Computed values

Mg3Sc2Al8Te8S10 in P2/m; HSE06+D3; formation energy per atom: -1.12 eV atom⁻¹
Ta$_2$Sr$_2$Rb$_3$Cs$_2$O$_8$F$_3$ in C2, No. 5; r2SCAN meta-GGA; formation energy per atom: -2.92 eV atom⁻¹
CdF$_2$·2H$_2$O in C222$_1$, No. 20; r²SCAN+rVV10; formation energy per atom: -1.53 eV atom⁻¹
Fe$_2$Ba$_2$As$_4$O$_{11}$ in I4/mcm, No. 140; r²SCAN+U; formation energy per atom: -1.99 eV atom⁻¹